First-principles data

We ran vdW-DF3-opt1 on the (010) surface plane of orthorhombic SrCaGa2 [Amm2] (8.2 Å thin film) and found that its vacuum work function is 2.9 eV. When the (110) surface of Pb4SnS5 [I4/m] (19.7 Å film) is calculated with HSE06 hybrid DFT, the E_vac − E_VBM is 4.3 eV. When orthorhombic ScPtGaAl [Cmc21] is calculated with DFT (PBEsol), the density of states N(E) averaged over approximately E_F ± 0.4 eV is 0.404 states/eV per atom. We ran r2SCAN meta-GGA on a neutral As-on-Sb antisite (site 1 of 2) in Al6P3AsSb2 [Pm] (24-atom cell) and found that its average outward breathing displacement of the defect's nearest neighbours is -0.144 angstrom and its maximum atomic displacement in the host lattice is 0.163 angstrom. We ran DFT-LDA on Bi substituting for Se in KLi2SbSe4 [I-42m] (1 in 16) (remark: doubtful) and found that its net spin magnetisation per cell is 0.197 μ_B and its maximum atom-resolved spin moment is 0.036 μ_B. We ran PET-OMat-S (machine-learned potential) on tetragonal TiAg8 [I4/mmm] and found that its B_0 is 90 GPa. When a 2D slab of monoclinic W2S3Te [P2/m] (layer number N = 1) is calculated with DFT-LDA, the theoretical E_gap is 1.6 eV. When monoclinic SrZnC2N4 [P21/m] is calculated with r2SCAN meta-GGA, the theoretical widest DOS gap near the Fermi level E_F is 3.451 eV and the theoretical energy of the lowest unoccupied state relative to the highest occupied state is 3.451 eV. We ran r2SCAN meta-GGA on the (101) surface plane of tetragonal Mn3Ni2 [P4/mmm] (10.8 Å thin film) and found that its density of states N(E) averaged over approximately E_F ± 0.2 eV is 0.472 states/eV per atom, its degree of spin polarisation around E_F is -31.56 % and its maximum atom-resolved spin moment is 4.235 μ_B. When the (10-11) surface plane of hexagonal Ge5Si [P-62m] (H-capped slab of thickness 8.8 Å) is calculated with HSE06 hybrid DFT, the centre-to-centre vertical distance between the film's highest and lowest atoms other than hydrogen is 8.661 angstrom and the minimum interatomic distance excluding H atoms is 2.363 angstrom. We ran r2SCAN meta-GGA on the (11-20) surface plane of rhombohedral Co2PdNi5 [R3m] (3.8 Å thin film) and found that its net spin moment is 1.1 μB/atom. We ran mTASK on the point defect Cr_Al in G-phase MnAl12 (1/24 substitution) and found that its degree of spin polarisation around E_F is -23.87 % and its maximum atom-resolved spin moment is 3.771 μ_B. We ran HSE06 hybrid DFT on the point defect Pb_Sb in rhombohedral Y8GaSb3Te4 [R-3m] (1/6 substitution) and found that its density of states N(E) averaged over approximately E_F ± 0.4 eV is 0.232 states/eV per atom. We ran PBEsol+D3(BJ) on the (110) surface of CdGeN2 [I-42d] (5.2 Å film) and found that its E_vac − E_VBM is 5.5 eV. When monoclinic Sc5GeS5 [C2/m] is calculated with r2SCAN+SOC, the formation enthalpy is -2.0 eV atom⁻¹. We ran r2SCAN+rVV10 on the point defect Fe_Co in trigonal CoSi4 [P3121] (1/6 substitution) and found that its substitutional energy is 0.3 eV.